First-principles data

cubic B6 Co21 Hf2 (Fm-3m, cubic)
functional: DFT (r2SCAN)
magnetic moment: 0.95 Bohr magnetons per atom